First-principles data

corundum (Al$_{2}$O$_{3}$), substitutional ruthenium impurity at the aluminum site; r2SCAN; d$_{min}$(Ru–O), q = -1: 2.07 angstrom; Ru off-site displacement, q = -1: 0.07 angstrom; d$_{min}$(Ru–O), q = -5: 1.98 angstrom; Ru off-site displacement, q = -5: 0.92 angstrom
ferroelectric LiTaO$_{3}$ [R3c, No. 161], substitutional ruthenium impurity at the tantalum site; HSE06; d$_{min}$(Ru–O), q = +3: 1.73 angstrom; Ru off-site displacement, q = +3: 0.06 angstrom; d$_{min}$(Ru–O), q = +2: 1.72 angstrom; Ru off-site displacement, q = +2: 0.04 angstrom; d$_{min}$(Ru–O), q = +1: 1.79 angstrom; Ru off-site displacement, q = +1: 0.03 angstrom
ferroelectric LiNbO$_{3}$ [R3c, No. 161], substitutional ruthenium impurity at the niobium site; HSE06; d$_{min}$(Ru–O), q = 0: 1.86 angstrom; Ru off-site displacement, q = 0: 0.08 angstrom; d$_{min}$(Ru–O), q = -1: 1.87 angstrom; Ru off-site displacement, q = -1: 0.13 angstrom; d$_{min}$(Ru–O), q = -2: 1.99 angstrom; Ru off-site displacement, q = -2: 0.17 angstrom
hexagonal La$_{2}$O$_{3}$ [P$\bar{3}$m1, No. 164], ruthenium interstitial; r2SCAN (remark: this charge state isn't settled); d$_{min}$(Ru–O), q = +4: 2.08 angstrom
m-HfO$_{2}$, ruthenium interstitial; r2SCAN; d$_{min}$(Ru–O), q = -2: 2.04 angstrom
anatase TiO$_{2}$, substitutional ruthenium impurity at the titanium site; HSE06; d$_{min}$(Ru–O), q = -2: 2.02 angstrom; Ru off-site displacement, q = -2: 0.15 angstrom
wurtzite BeO [P6$_{3}$mc, No. 186], ruthenium interstitial; DD-RSH-CAM; d$_{min}$(Ru–O), q = +5: 1.85 angstrom; d$_{min}$(Ru–O), q = +4: 1.84 angstrom; d$_{min}$(Ru–O), q = +3: 1.94 angstrom; d$_{min}$(Ru–O), q = +2: 2.00 angstrom; d$_{min}$(Ru–O), q = +1: 2.04 angstrom; d$_{min}$(Ru–Be), q = 0: 1.90 angstrom
alpha-TeO$_{2}$, substitutional ruthenium impurity at the tellurium site; HSE06 (remark: this charge state isn't settled); d$_{min}$(Ru–O), q = 0: 1.82 angstrom; Ru off-site displacement, q = 0: 0.24 angstrom; d$_{min}$(Ru–O), q = -1: 1.92 angstrom; Ru off-site displacement, q = -1: 0.51 angstrom; d$_{min}$(Ru–O), q = -3: 1.97 angstrom; Ru off-site displacement, q = -3: 0.20 angstrom
tetragonal PbTiO3 [P4mm], interstitial Ru; HSE06; d$_{min}$(Ru–O), q = +4: 1.90 angstrom; d$_{min}$(Ru–O), q = +3: 1.90 angstrom; d$_{min}$(Ru–O), q = +2: 1.97 angstrom; d$_{min}$(Ru–O), q = +1: 2.05 angstrom; d$_{min}$(Ru–O), q = 0: 2.06 angstrom
YAG (Y3Al5O12) [Ia-3d], Ru on Y's site; DD-RSH-CAM; d$_{min}$(Ru–O), q = -3: 2.13 angstrom; Ru off-site displacement, q = -3: 1.08 angstrom
cubic Y$_{2}$O$_{3}$ [Ia$\bar{3}$, No. 206], substitutional ruthenium impurity at the yttrium site, Wyckoff 8a site, 6-fold coordinated by O, mean neighbour distance 2.28 Å; r2SCAN; d$_{min}$(Ru–O), q = -4: 2.06 angstrom; Ru off-site displacement, q = -4: 1.31 angstrom
tetragonal BaTiO$_{3}$, substitutional ruthenium impurity at the barium site; DD-RSH-CAM (remark: the perfect host is probably unstable at 0 K); d$_{min}$(Ru–O), q = +6: 1.57 angstrom; Ru off-site displacement, q = +6: 1.10 angstrom; d$_{min}$(Ru–O), q = +5: 1.58 angstrom; Ru off-site displacement, q = +5: 1.08 angstrom; d$_{min}$(Ru–O), q = +2: 1.90 angstrom; Ru off-site displacement, q = +2: 1.24 angstrom
B-Nb$_{2}$O$_{5}$, ruthenium interstitial; HSE06; d$_{min}$(Ru–O), q = +6: 1.77 angstrom; d$_{min}$(Ru–O), q = +5: 1.88 angstrom; d$_{min}$(Ru–O), q = +4: 1.89 angstrom; d$_{min}$(Ru–O), q = +3: 1.97 angstrom; d$_{min}$(Ru–O), q = +2: 2.04 angstrom; d$_{min}$(Ru–O), q = +1: 2.03 angstrom
ZrO2 [Pca21], Ru on Zr's site; DD-RSH-CAM; d$_{min}$(Ru–O), q = -2: 2.07 angstrom; Ru off-site displacement, q = -2: 0.43 angstrom; d$_{min}$(Ru–O), q = -4: 2.01 angstrom; Ru off-site displacement, q = -4: 1.04 angstrom